Calculated properties

With transition-state theory on ωB97M-V//r2SCAN+rVV10, we obtain for (1,3-cyclohexadiene)(p-cymene)ruthenium adsorbed on a full inhibitor layer of bis(dimethylamino)dimethylsilane (bound by SiMe2(NMe2)2 + H* → SiC4H12N* + C2H7N; 2.1 per nm²) on amorphous SiO2 film surface with an areal OH density of 4.1/nm² (1.45 nm² periodic slab, gas held at 10 Pa) (remark: not checked against measurements; one patch of a glass that a learned potential made; the slab has a lower form; with estimated vibrations) a log10(θ) at adsorption-desorption equilibrium for the intact molecule, 250 °C, reactions ignored of -5.5.